Simulation summary

Crystal  Space group  Case  Method  Result
RuCu₂Al₆  P3̄m1  neutral V_Cu defect, 36 atoms per supercell  DFT (r2SCAN)  N(E) within ~0.4 eV of E_F 0.344 states/eV per atom
ordered Hf₀.₂₅Ti₀.₂₅Zr₀.₅O₂  I4̄2m  Nb_Hf defect, 1-in-5 replacement  HSEsol  computed largest E_g near the Fermi energy 2.780 eV; computed occupied-unoccupied gap 2.284 eV; total spin magnetic moment of the cell 1 μB; largest single-site spin moment (m_max) 0.546 μB
YAl2Si2  P-3m1  (11-20) surface, 8.4 Å film  DFT-PBEsol  workfunction 4.03 eV
antifluorite Na₂Se  -  (110) facet, 4.8 Å thick layer  DFT-PBE  computed electronic band gap 2.08 eV
Ga3Te2Se  Cm  sheet, 1 layer  HSE06@PBE  EA 3.27 eV
Y₂Sc₃N₅  Immm  (010) facet, 9.4 Å thick layer  MACE-MPA-0 (machine-learned potential)  surface energy γ 1.15 J/m2
B₄N₃As  Pmm2  Ge_B defect (next to 4 N), Ge doping level: 12.5%  DFT (LDA)  N(E) within ~0.4 eV of E_F 0.138 states/eV per atom
CSi₅  C2/m  B_Si defect (site 1 of 3), B doping level: 2.5%  DFT-PBE  N(E) within ~0.4 eV of E_F 0.098 states/eV per atom